Calculated properties

Formula, Space group, Functional, Result
Sr2SbI, R-3m, M11, calculated band gap 5.82 eV
CdGeBi2, I-42d, OFR2, density of states within about 0.2 eV of the Fermi energy 0.086 states/eV per atom